Simulation summary

[r2SCAN] zinc-blende GeSi (space group F-43m), vacancy on Si's site, ordered model, charge +2 (remark: a lower structure may have been missed; this charge state may not be the stable one): distance of the 4 nearest-neighbour Ge atoms from the vacant lattice site = 2.39 Å
[LC-ωPBE-D3(BJ)/SMD//B3LYP-D4 with no outer waters] aqueous conversion of [Sb(C2H6O7P2)(OH)(H2O)] (seesaw, singlet, ligand bound by 2 phosphoryl O, protonated at alcohol O and phosphoryl O ×2) to [Sb(C2H6O7P2)(OH)(H2O)2] (square pyramidal, singlet, ligand bound by 2 phosphoryl O, protonated at alcohol O and phosphoryl O ×2), balanced by liquid water; ligand, in any protonation state: 1-hydroxyethane-1,1-diphosphonate (remark: not checked against measurements): standard Gibbs energy change at 25 °C = 5.5 kJ mol⁻¹
[DD-r2SCAN] w-AlN, Y-vacancy pair (YAl–VAl), in its lowest form at each charge (remark: not checked against measurements): Ω_rel for q = -2 with EF at the valence-band maximum = 13.7 Å³, relaxation volume in charge state -2 with the Fermi level at the conduction band minimum = -0.3 Å³, strain derivative of the defect formation energy, dE_f/dε, for biaxial tension in the (001) plane, q = -2, EF at the VBM = -622 meV/%, strain sensitivity of the defect formation energy under [100] uniaxial tensile stress, signed minimum over orientations (q = -2, Fermi level at VBM) = -225 meV/%, maximum strain derivative of the defect formation energy over orientations, uniaxial tension along [100], charge state -2, Fermi level at the VBM = -219 meV/%
[HISS] substitutional F on the O site in amorphous In-Zn-O (In:Zn = 1:1), at an O site originally bonded to Zn at 1.97 Å, Zn at 1.98 Å, Zn at 2.02 Å, In at 2.21 Å (remark: a learned potential made the glass; not checked against measurements; one site in one model): O-vacancy filling reaction energy vs. ½F2 (q_empty = 0, q_filled = +1, EF at CBM, favorable below zero) = -5.50 eV, O-vacancy filling reaction energy vs. ½F2 (q_empty = +2, q_filled = +1, EF at CBM, favorable below zero) = -5.15 eV